Relaxed structures from a DFT study of the reaction PtF6* → PtF5* + F* on Si-terminated PtSi(011) (axes b < a < c) precovered with 15.8 Si per nm²

They can include metastable forms and reference structures, such as a clean host or a free molecule. Learned potentials proposed many of the starting structures, and made any amorphous part.

A slab (Pt48Si73), relaxed in rev-vdW-DF2 with the first 48 atoms held:
121
Lattice="13.2958 0 0 -5.9615 11.8844 0 0 0 27.5" pbc="T T F"
Si 6.135 1.099 6
Si 12.101 1.52 6
Si 1.321 4.07 6
Si 7.286 4.491 6
Si -3.494 7.041 6
Si 2.472 7.462 6
Si 4.988 10.012 6
Si -2.342 10.433 6
Pt 3.877 0.831 6.859
Pt 8.06 2.352 6.859
Pt -0.938 3.802 6.859
Pt 3.245 5.323 6.859
Pt 7.544 6.773 6.859
Pt -1.569 8.294 6.859
Pt 2.729 9.744 6.859
Pt 6.912 11.265 6.859
Pt 10.164 0.376 7.21
Pt 1.167 1.826 7.21
Pt 5.35 3.347 7.21
Pt 9.648 4.797 7.21
Pt 0.535 6.318 7.21
Pt 4.834 7.768 7.21
Pt -4.279 9.289 7.21
Pt 0.019 10.739 7.21
Si 7.906 0.108 8.069
Si 10.422 2.658 8.069
Si 3.091 3.079 8.069
Si 5.607 5.629 8.069
Si -1.723 6.051 8.069
Si 0.793 8.601 8.069
Si 6.758 9.022 8.069
Si -4.021 11.572 8.069
Si 4.608 0.151 9.099
Si 7.124 2.701 9.099
Si -0.206 3.122 9.099
Si 2.31 5.672 9.099
Si 8.275 6.093 9.099
Si -2.505 8.643 9.099
Si 3.461 9.065 9.099
Si 5.977 11.615 9.099
Pt 0.567 0.984 9.958
Pt 4.866 2.433 9.958
Pt 9.049 3.955 9.958
Pt 0.051 5.405 9.958
Pt 4.234 6.926 9.958
Pt 8.533 8.376 9.958
Pt -0.58 9.897 9.958
Pt 3.719 11.347 9.958
Pt 6.95 0.444 10.296
Pt 11.161 1.95 10.322
Pt 2.116 3.411 10.297
Pt 6.337 4.918 10.319
Pt -2.69 6.376 10.32
Pt 1.505 7.898 10.322
Pt 5.801 9.352 10.302
Pt -3.295 10.865 10.291
Si 2.888 1.29 11.101
Si 8.906 1.688 11.107
Si -1.918 4.257 11.127
Si 4.075 4.657 11.116
Si 6.579 7.216 11.108
Si 1.764 10.196 11.117
Si 7.743 10.605 11.115
Si -0.752 7.629 11.15
Si -0.368 1.281 12.244
Si 5.536 1.717 12.227
Si 0.712 4.679 12.24
Si 3.241 7.233 12.19
Si 9.265 7.605 12.237
Si -1.54 10.214 12.188
Si 4.408 10.618 12.217
Si 8.129 4.243 12.269
Pt 0.387 11.448 13.035
Pt 10.655 0.966 13.129
Pt 1.529 2.614 13.148
Pt 0.95 6.918 13.115
Pt 5.195 8.457 13.071
Pt -3.806 9.898 13.082
Pt 5.804 3.94 13.157
Pt 3.579 0.488 13.257
Pt 7.91 1.969 13.283
Pt -1.222 3.466 13.318
Pt 3.085 5.04 13.296
Pt 10.04 5.556 13.257
Pt 7.269 6.373 13.293
Pt 2.488 9.396 13.298
Pt 6.758 10.853 13.338
Pt -1.683 8.026 13.36
Si 3.795 2.786 14.088
Si 7.582 8.643 14.062
Si 1.297 0.269 14.192
Si 9.798 3.225 14.249
Si -0.993 5.767 14.242
Si 5.004 6.244 14.185
Si 0.215 9.314 14.238
Si 2.766 11.691 14.236
Si 4.504 8.635 15.52
Si -0.199 11.749 15.468
Si 11.007 0.523 15.635
Si 1.031 2.113 15.639
Si 1.264 6.47 15.608
Si -3.266 9.651 15.566
Si -1.282 2.66 15.71
Si 6.263 3.531 15.655
Si 7.438 1.522 15.784
Si 7.056 5.743 15.783
Si 10.071 5.65 15.821
Si 2.157 8.677 15.791
Si 6.169 10.312 15.775
Si -2.525 11.871 15.806
Si 3.178 5.165 15.883
Si -1.41 8.261 15.987
Si 4.026 3.041 16.384
Si 7.997 8.822 16.37
Si 4.941 6.588 16.627
Si 9.904 3.383 16.657
Si -0.855 6.036 16.713
Si 0.305 9.796 16.72
Si 2.968 11.771 16.652
Si 2.573 1.505 17.433
Si 8.546 6.703 17.406
